Simulation summary

Calculations on AsTe (No. 225) (-0.5% biaxial strain in the (001) plane) with GGA-PBE yield an electronic DOS in a window of about ±0.2 eV centered on the Fermi energy of 0.513 states/eV per atom and a ⟨vF⟩ of 15.14 10⁵ m/s.
With LDA, we obtain for ZrTaNbN3 (C2/c) (+0.5% uniaxial strain along [001]) an electronic DOS in a window of about ±0.4 eV centered on the Fermi energy of 0.334 states/eV per atom, an energy relative to the unstrained structure of 0.326 meV per atom and a uniaxial tensile stress (negative in compression) of 1.743 GPa.